DFT results

DFT-PBEsol run on BaAuSi3 (I4mm) (remark: without LO-TO splitting) finished: top zone-centre optical mode = 348 1/cm
HISS+SOC run on LaThN2I (P21/m), at 3 GPa finished: lowest optical-branch frequency at the BZ center (negative for an imaginary mode) = 43.71 1/cm